| Compound | Space group | Functional | Calculated direct gap Eg^dir [eV] |
|---|---|---|---|
| monoclinic Pt4Mn6NiMg4Sr5O30 | C2/m, No. 12 | HSE06 | 3.02 |